Q: What does GGA-PBEsol give for Mo2GaC [R3m]?
A: The near-Fermi-level density of states (DOS, window half-width ≈ 0.4 eV) is 0.558 states/eV per atom.

Q: What does r²SCAN give for Nᵢ⁰ in NbPt₁₂Zn₃ intermetallic [P4/mmm] (32-atom host supercell)?
A: The largest host-atom relaxation distance is 0.188 Å.

Task: estimate the r2SCAN+rVV10 result for a vanadium dopant on a Cr site (site 2 of 2) in chromium aluminum carbide (Cr₂AlC) [R3m] (site fraction 1/14).
Answer: substitution energy E_sub -1.0 eV

Q: What does r²SCAN give for ordered Mg₀.₂Cd₀.₄Hg₀.₄S [Imm2]?
A: The E_f is -0.8 eV per atom.

Task: estimate the r²SCAN result for V_Mn⁰ in MnFe₂Al intermetallic [F4̄3m] (32-atom host supercell).
Answer: average outward displacement of the defect's nearest neighbors -0.183 Å and largest host-atom relaxation distance 0.360 Å

Q: What does HSE give for the (101̄0) surface plane of scandium(III) sulfide (Sc₂S₃) [R3̄c] (3.7 Å thick)?
A: The electron affinity χ is 3.5 eV.

Task: estimate the HISS result for the (11-20) surface of ZrCuGa [P-6m2] (10.4 Å film).
Answer: work function Φ 4.3 eV

Task: estimate the GGA-PBEsol result for V_Li⁰ in Li₄Ca₃Si₂N₆ [C2/m] (30 atoms per supercell, pure elements as reference).
Answer: E_f 2.4 eV